DFT results

HSE06 on r2SCAN geometries run on InGaZnO4 (amorphous, low density, 5.53 g/cm³), O atom (bonded to 1 Ga and 2 Zn; 2.59 Å from the defect) at an O vacancy (charge 0; the missing O was bonded to 1 In, 1 Ga and 1 Zn; nearest metals Ga at 1.6 Å, In at 1.8 Å, Zn at 1.9 Å, Zn at 3.1 Å and Zn at 3.1 Å) (remark: such values missed their lab check; a learned potential made the glass; includes a lasting rearrangement of the glass) finished: C_Q (e²qQ/h) of ¹⁷O = 5.18 MHz